First-principles data

Calculations on Zr2PtS6 (P-31m) with rev-vdW-DF2 yield a median optical transition energy of 2.947 eV.